Computed values

low quartz (SiO2), Te substituting for O (Te_O), charge +1, spin 1/2, about C1 symmetry, nucleus: O with 2 Si at 1.61 to 1.62 Å, 2.97 Å from the atom with the most spin by hybrid DFT (HSE06) => isotropic ¹⁷O hyperfine coupling a -5.99 MHz, axial ¹⁷O hyperfine coupling b (A∥ = a + 2b) -2.08 MHz, quadrupole coupling eQVzz/h of ¹⁷O -5.54 MHz, field-gradient asymmetry η 0.10, net spin on the atom (in its Voronoi cell) 0.015 electrons, net s spin on the atom (in its PAW sphere) 0.001 electrons
HfZrO4 (space group Pc), W on Hf's site next to a vacancy of O, polar orthorhombic phase, Hf and Zr in alternate (001) planes, charge 0, spin 1, on the O site with 2 Hf and 2 Zr at a mean 2.19 Å, about C1 symmetry, nucleus: O with 1 W at 2.07 Å, 1 Hf at 2.12 Å and 1 Zr at 2.12 Å, 2.07 Å from the atom with the most spin by hybrid DFT (HSE06) => isotropic ¹⁷O hyperfine coupling a 1.94 MHz, axial ¹⁷O hyperfine coupling b (A∥ = a + 2b) 2.20 MHz, quadrupole coupling eQVzz/h of ¹⁷O 2.60 MHz, field-gradient asymmetry η 0.84, net spin on the atom (in its Voronoi cell) 0.074 electrons, net s spin on the atom (in its PAW sphere) -0.001 electrons
monoclinic Ga2O3, Ag substituting for Ga (Ag_Ga), charge 0, spin 1, on the Ga site with 6 O at a mean 2.00 Å, about Cs symmetry, nucleus: O with 3 Ga at 1.86 to 2.05 Å and 1 Ag at 2.18 Å, 2.18 Å from the atom with the most spin, mean of 2 alike by hybrid DFT (HSE06) => isotropic ¹⁷O hyperfine coupling a -28.5 MHz, axial ¹⁷O hyperfine coupling b (A∥ = a + 2b) -13.2 MHz, quadrupole coupling eQVzz/h of ¹⁷O -2.23 MHz, field-gradient asymmetry η 0.40, net spin on the atom (in its Voronoi cell) 0.148 electrons, net s spin on the atom (in its PAW sphere) 0.008 electrons
monoclinic ZrO2 (space group P21/c), Mg on Zr's site next to N on O's site, charge 0, spin 1/2, on the O site with 3 Zr at a mean 2.09 Å, about C1 symmetry, nucleus: O with 3 Zr at 2.03 to 2.14 Å, 2.67 Å from the atom with the most spin by PBEsol on HSE06 geometries => isotropic ¹⁷O hyperfine coupling a -10.8 MHz, axial ¹⁷O hyperfine coupling b (A∥ = a + 2b) -6.97 MHz, quadrupole coupling eQVzz/h of ¹⁷O -0.47 MHz, net spin on the atom (in its Voronoi cell) 0.045 electrons
ferroelectric orthorhombic HfO2, Ti–O complex (Ti_Hf–O_i), charge -1, spin 1/2, about C1 symmetry, nucleus: O with 1 Ti at 1.92 Å, 1 O at 2.02 Å and 2 Hf at 2.08 to 2.39 Å, part of the defect, 2.02 Å from the atom with the most spin by r2SCAN on HSE06 geometries (remark: this charge is never the stable one; the electron may be partly the host's own; in a test radical the isotropic part was over 25% off the all-electron value) => isotropic ¹⁷O hyperfine coupling a -93.8 MHz, axial ¹⁷O hyperfine coupling b (A∥ = a + 2b) -61.5 MHz
ZnO, Ga–N complex (Ga_Zn–N_O), charge +1, spin 1/2, about Cs symmetry, nucleus: O with 1 Ga at 1.88 Å and 3 Zn at 2.02 to 2.04 Å, 3.03 Å from the atom with the most spin by r2SCAN on HSE06 geometries (remark: in a test radical the isotropic part was over 25% off the all-electron value) => isotropic ¹⁷O hyperfine coupling a -1.20 MHz, axial ¹⁷O hyperfine coupling b (A∥ = a + 2b) -2.67 MHz
HfSiO4 (space group I41/amd), Si–vacancy complex (Si_Hf–V_Hf), charge 0, spin 1, about C1 symmetry, nucleus: O with 1 Si at 1.70 Å and 1 Hf at 2.37 Å, with the most spin by hybrid DFT (HSE06) => isotropic ¹⁷O hyperfine coupling a -20.0 MHz, axial ¹⁷O hyperfine coupling b (A∥ = a + 2b) -65.3 MHz, quadrupole coupling eQVzz/h of ¹⁷O -14.8 MHz, field-gradient asymmetry η 0.36, net spin on the atom (in its Voronoi cell) 0.888 electrons, net s spin on the atom (in its PAW sphere) 0.011 electrons
A-type La2O3, Ge–Ge complex (Ge_La–Ge_La), charge -1, spin 1/2, about C1 symmetry, nucleus: O with 1 Ge at 1.78 Å and 2 La at 2.42 to 2.59 Å, 1.78 Å from the atom with the most spin by hybrid DFT (HSE06) (remark: this charge is never the stable one) => isotropic ¹⁷O hyperfine coupling a -43.3 MHz, axial ¹⁷O hyperfine coupling b (A∥ = a + 2b) -18.3 MHz, quadrupole coupling eQVzz/h of ¹⁷O -5.38 MHz, field-gradient asymmetry η 0.20, net spin on the atom (in its Voronoi cell) 0.106 electrons, net s spin on the atom (in its PAW sphere) 0.006 electrons
MgO, Sc–vacancy complex (Sc_Mg–V_O), charge 0, spin 1/2, about C2v symmetry, nucleus: O with 5 Mg at 2.07 to 2.11 Å and 1 Sc at 2.25 Å, 2.25 Å from the atom with the most spin by PBEsol on HSE06 geometries => isotropic ¹⁷O hyperfine coupling a 1.09 MHz, axial ¹⁷O hyperfine coupling b (A∥ = a + 2b) -1.79 MHz, quadrupole coupling eQVzz/h of ¹⁷O -0.28 MHz, net spin on the atom (in its Voronoi cell) 0.018 electrons
bixbyite In2O3 (space group Ia-3), Sn–O complex (Sn_In–O_i), charge 0, spin 1/2, on the In site with 6 O at a mean 2.19 Å, about C1 symmetry, nucleus: O with 1 Sn at 2.08 Å, 2 In at 2.09 to 2.16 Å and 1 O at 2.14 Å, 2.14 Å from the atom with the most spin by r2SCAN on HSE06 geometries (remark: this charge is never the stable one; in a test radical the isotropic part was over 25% off the all-electron value) => isotropic ¹⁷O hyperfine coupling a -87.3 MHz, axial ¹⁷O hyperfine coupling b (A∥ = a + 2b) -60.0 MHz
corundum (Al2O3), Mg–N complex (Mg_Al–N_O), charge 0, spin 1, about C1 symmetry, nucleus: O with 3 Al at 1.83 to 1.94 Å and 1 Mg at 2.07 Å, 2.7 Å from the atom with the most spin by hybrid DFT (HSE06) => isotropic ¹⁷O hyperfine coupling a -5.96 MHz, axial ¹⁷O hyperfine coupling b (A∥ = a + 2b) -5.04 MHz, net spin on the atom (in its Voronoi cell) 0.053 electrons, net s spin on the atom (in its PAW sphere) 0.002 electrons, net p spin on the atom (in its PAW sphere) 0.047 electrons
alpha-quartz GeO2, Y substituting for Ge (Y_Ge), charge 0, spin 1/2, about C1 symmetry, nucleus: O with 1 Ge at 1.70 Å and 1 Y at 2.08 Å, 2.87 Å from the atom with the most spin by DD-PBE0 on HSE06 geometries (remark: a lower, rearranged state exists) => isotropic ¹⁷O hyperfine coupling a -9.33 MHz, axial ¹⁷O hyperfine coupling b (A∥ = a + 2b) -5.64 MHz, quadrupole coupling eQVzz/h of ¹⁷O -5.97 MHz, net spin on the atom (in its Voronoi cell) 0.030 electrons
zircon (ZrSiO4), F–vacancy complex (F_O–V_Zr), charge 0, spin 1/2, about C1 symmetry, nucleus: O with 1 Si at 1.61 Å and 2 Zr at 2.14 to 2.28 Å, 2.71 Å from the atom with the most spin by r2SCAN on HSE06 geometries (remark: this charge is never the stable one; in a test radical the isotropic part was over 25% off the all-electron value) => isotropic ¹⁷O hyperfine coupling a -2.37 MHz, axial ¹⁷O hyperfine coupling b (A∥ = a + 2b) -5.74 MHz
cubic Y2O3 (space group Ia-3), F on O's site next to Ge on Y's site, charge -1, spin 1/2, on the Y site with 6 O at a mean 2.28 Å, about C1 symmetry, nucleus: O with 3 Y at 2.13 to 2.22 Å, 3.39 Å from the atom with the most spin by PBEsol on HSE06 geometries => isotropic ¹⁷O hyperfine coupling a -9.59 MHz, axial ¹⁷O hyperfine coupling b (A∥ = a + 2b) -1.66 MHz, quadrupole coupling eQVzz/h of ¹⁷O 1.32 MHz, net spin on the atom (in its Voronoi cell) 0.023 electrons
rutile SnO2 (space group P42/mnm), Ta–Zn complex (Ta_Sn–Zn_Sn), charge +1, spin 1, about C1 symmetry, nucleus: O with 2 Sn at 2.15 to 2.16 Å and 1 Zn at 2.31 Å, with the most spin by DD-PBE0 on HSE06 geometries => isotropic ¹⁷O hyperfine coupling a -25.0 MHz, axial ¹⁷O hyperfine coupling b (A∥ = a + 2b) -67.2 MHz, quadrupole coupling eQVzz/h of ¹⁷O -14.2 MHz, net spin on the atom (in its Voronoi cell) 0.930 electrons
antiferrodistortive SrTiO3, Cr substituting for Ti (Cr_Ti), charge 0, spin 1, about C1 symmetry, nucleus: O with 1 Ti at 1.92 Å, 1 Cr at 1.96 Å and 2 Sr at 2.68 to 2.69 Å, 1.96 Å from the atom with the most spin by PBEsol on HSE06 geometries (remark: some of the distortion may be the host's own) => isotropic ¹⁷O hyperfine coupling a 1.87 MHz, axial ¹⁷O hyperfine coupling b (A∥ = a + 2b) 1.86 MHz, quadrupole coupling eQVzz/h of ¹⁷O -2.54 MHz, net spin on the atom (in its Voronoi cell) 0.036 electrons